DFT results

## rhombohedral MgNiO₃ in R3̄, #148
PBEsol results
hole mass (harmonic mean over directions): 4.423 m_e
shear modulus (Hill average): 90.25 GPa
Young's modulus (Hill average): 231.7 GPa
elastic constant C11: 317.8 GPa
elastic constant C12: 136.5 GPa

## orthorhombic Ga₅AlN₆ in C222, #21, neutral Ga vacancy (V_{Ga}) (site 1 of 3), 24-site supercell
PBEsol+D3 results
remark: doubtful: the cell, or its vacuum, may be too small for this result
net spin moment of the cell: 1 μB
largest spin moment on one atom: 0.487 μB

## monoclinic Ga₂Se₃S₂ in Cm, #8
HSE06 results
calculated band gap: 2.80 eV

## (112̄0)-oriented rhombohedral LaAu₄AgGa₂ surface in R3̄m, #166, thickness t = 11.1 Å
PBEsol results
surface energy: 0.96 J/m²